Calculated properties

[HSE06-D3(BJ)//r²SCAN+rVV10 with a ωB97M-V cluster correction] hydroxylated (101) face of α-cristobalite (SiO2) bearing 4.9 Q³ silanols per nm², etch step (*O)3HfF + HCl(g) → (*O)2HfClF···*OH (HCl adding across the Hf-O back bond; Hf in place of the reacting Si atom), 1.63 nm² cell (remark: r2SCAN+rVV10 missed its lab check on barriers): TS energy relative to isolated reactants = -0.13 eV, reverse barrier height = 0.56 eV
[optB88-vdW//r²SCAN+rVV10] bare Ru(0001), reaction MoCl5 → MoCl5* (between the inhibitors) at a full inhibitor layer of butanethiol (bound by BuSH → C4H9S* + ½ H2; 5.7 per nm²), less one molecule per cell,, 1.57 nm² cell (remark: not checked against measurements; the inhibitors move aside, over an unknown barrier; the top may be a constrained point on the way into the layer): E_TS relative to the separated reactants = -1.60 eV
[rev-vdW-DF2//r²SCAN+rVV10] amorphous Si3N4, surface groups: 4.3 NH2/nm² + 4.3 NH/nm², reaction [C4H7O2]* + Mo(CO)6 → [C4H7O2]Mo(CO)5* + CO at a full inhibitor layer of butanoic acid (bound by nPrCOOH + NH2* → C4H7O2* + NH3; 4.3 per nm²), 1.16 nm² cell (remark: not checked against measurements; its edge-sharing tetrahedra may be unusually reactive; one patch of a glass that a learned potential made; the slab has a lower form): E_TS relative to the separated reactants = 1.04 eV, energy barrier with respect to the adsorbed state = 1.44 eV, reaction energy before product desorption, relative to the separated reactants = 0.55 eV, energy of the separated products relative to the separated reactants = 0.56 eV